CoNi2Pt in Cm was studied in r²SCAN, where its nearest neighbours (Co–Ni) equals 2.48 Å, its nearest neighbours (Ni–Ni) equals 2.53 Å and its nearest neighbours (Ni–Pt) equals 2.56 Å.
Mg4In3Ga3 in I-43d, #220 was studied in r²SCAN, where its nearest neighbours (Mg–Ga) equals 2.79 Å and its nearest neighbours (In–Ga) equals 2.93 Å.